First-principles data

With MACE-MPA-0 (machine-learned potential), we obtain for Mg2SnZnO4 [Pm] a formation energy from the elements of -1.99 eV per atom. With PBEsol, we obtain for Ti6NbVCo8 [I4/mmm, tetragonal] a formation energy from the elements of -0.32 eV per atom. Calculations on Pt3Sb2 [Ibam] with LDA (remark: doubtful: it includes the strain energy of another functional's geometry) yield a formation energy from the elements of -0.22 eV per atom. Calculations on In3Au2Sb2P3 [Cm] with r²SCAN yield a formation energy from the elements of 0.04 eV per atom.